First-principles data

- W3Mo3Pt2 (P4mm): HSE density of states within about 0.4 eV of the Fermi level 0.630 states/eV per atom
- HfW2MoSi8 (Fmmm), Ge substituting for Si (next to 1 Mo, 5 Si and 4 W), 1 in 16: r²SCAN density of states within about 0.4 eV of the Fermi level 0.271 states/eV per atom
- A15 Ta3Au, Y on the Au site, 1 out of 8: r2SCAN+SOC density of states within about 0.4 eV of the Fermi level 0.983 states/eV per atom
- SrMo2Si2C (P4/mmm), N on the C site, 1 out of 4: vdW-DF3-opt2 density of states within about 0.4 eV of the Fermi level 0.511 states/eV per atom
- FeRh2Al3 (P4/mmm): HSE density of states within about 0.4 eV of the Fermi level 0.185 states/eV per atom
- Mg3Y2Cu (R-3m), neutral Y vacancy, simulation box of 24 atoms: r2SCAN+D3(BJ)+SOC density of states within about 0.4 eV of the Fermi level 0.804 states/eV per atom
- Ba3AgSb2O9 (P-3m1), neutral interstitial H, simulation box of 45 atoms: r²SCAN (remark: doubtful: a missing or small moment may come from starting with too little spin, or none) density of states within about 0.4 eV of the Fermi level 0.191 states/eV per atom
- Ti4InSbN2 (P-6m2): r2SCAN+D3(BJ) density of states within about 0.4 eV of the Fermi level 0.571 states/eV per atom